Computed values

| crystal | theory | remark | electronic reaction energy [eV] | reaction free energy with each gas at 1 bar (200 °C) [eV] | reaction free energy with each gas at 1 bar (300 °C) [eV] | reaction free energy with each gas at 1 bar (400 °C) [eV] |
|---|---|---|---|---|---|---|
| conversion of MoBr₄(g) + 4/3 (CH₃)₃CNH₂(g) to Mo(s) + 4/3 CH₃C(CH₂)CH₃(g) + 2/3 N₂(g) + 4 HBr(g) | rev-vdW-DF2 | this method missed its lab check, putting depositions too far uphill | 2.87 | -0.08 | -0.58 | -1.08 |